Computed values

r²SCAN run on Ba2Pd6InAl in C2/m finished: average volume of barium atoms by Bader partitioning = 27.0 Å3, average volume of palladium atoms by Bader partitioning = 24.0 Å3, average volume of indium atoms by Bader partitioning = 22.0 Å3, average volume of aluminum atoms by Bader partitioning = 8.9 Å3
r²SCAN run on ScMoGe in P4/nmm finished: reflectivity (450 nm) = 57 %, reflectivity (550 nm) = 50 %, reflectivity (633 nm) = 59 %, reflectivity (650 nm) = 60 %
r²SCAN+rVV10 run on Ba2SbS3 in Immm finished: average volume of barium atoms by Bader partitioning = 26.9 Å3, average volume of antimony atoms by Bader partitioning = 28.1 Å3, average volume of sulfur atoms by Bader partitioning = 31.1 Å3
r²SCAN run on HfNbSb in Pmmn finished: reflectivity (450 nm) = 52 %, reflectivity (550 nm) = 53 %, reflectivity (633 nm) = 51 %, reflectivity (650 nm) = 51 %